Computed values

Within HISS, the AgBaF5(010) surface in P-1, triclinic (slab thickness = 13.5 Å) is found to have an ionization energy of 10.26 eV.
Al3C3Hf4Ti2 in C2/c, monoclinic was studied in HSE, where its density of states within about 0.4 eV of the Fermi level equals 0.269 states/eV per atom.
The V_N⁰ defect (site 2 of 3) in anti-B-sesquioxide-type Mg3N2 in C2/m, monoclinic (simulation box of 45 atoms) was studied in r²SCAN, where its net spin moment of the cell equals 1 μB and its largest spin moment on one atom equals 0.069 μB.
Within GGA-PBEsol, O3SrTi in R-3, rhombohedral is found to have a calculated band gap of 3.72 eV. In experiments on O3SrTi (perovskite), the band gap is 3.2 eV (n-type anode, band-gap light photon energy).
Br3ClCs2Mg in Immm, orthorhombic was studied in HSE, where its elastic Debye temperature equals 143.8 K.
The Au_Pd defect (site 3 of 4) in GePd9Ti2 in P4/mmm, tetragonal (1 of 36 replaced) was studied in r²SCAN, where its lattice constant a equals 3.900 Å, its lattice constant c equals 11.69 Å, its mean distance from the doped site to its 12 nearest neighbours equals 2.773 Å and its change in volume per atom equals 0.368 %.
Within r²SCAN, the Sn_Mo defect in MAX-phase CGaMo2 (1 of 16 replaced) is found to have a lattice constant a of 3.071 Å, a lattice constant c of 13.23 Å, a mean distance from the doped site to its 3 nearest neighbours of 2.486 Å and a change in volume per atom of 2.094 %.
Mn substituting for Zn in CdZnTe2 in P-4m2 (1 in 8) was studied in PET-OMat-S (machine-learned potential), where its substitution energy equals 0.64 eV.